Q: What does r2SCAN on HSE06 geometries give for a nearest-neighbor Hf_Al–Ca_Al pair in wurtzite AlN in P6_3mc, no. 186 (charge -1, spin 1/2, about C1 symmetry, nucleus: Al with 4 N at 1.80 to 1.91 Å, 5.44 Å from the atom with the most spin)?
A: The quadrupole coupling eQVzz/h of ²⁷Al is -6.00 MHz and the net spin on the atom (in its Voronoi cell) is 0.007 electrons.